First-principles data

Calculations on an O atom (bonded to 1 Ga and 2 Zn; 3.27 Å from the defect) at an O vacancy holding two H (charge +2; as one H on metal and a hydroxyl; the missing O was bonded to 1 In, 1 Ga and 1 Zn; nearest metals Ga at 1.8 Å, In at 2.1 Å, Zn at 2.6 Å, Ga at 3.1 Å and Zn at 3.8 Å) in reduced-density amorphous InGaZnO<sub>4</sub> (ρ = 4.75 g cm⁻³) with LAK on r²SCAN geometries (remark: such values missed their lab check; a learned potential made the glass) yield a ¹⁷O quadrupolar coupling constant C_Q of 4.56 MHz.